1. Cd₂Rb₂OSe₂ (space group C2/m, No. 12), (010) surface plane, slab thickness = 6.4 Å: HSE06 conduction band minimum below the vacuum level 2.6 eV
2. Zn₂BeS₃ (space group Imm2, No. 44), (010) surface plane, slab thickness = 5.5 Å: r²SCAN+D3(BJ)-ATM conduction band minimum below the vacuum level 3.2 eV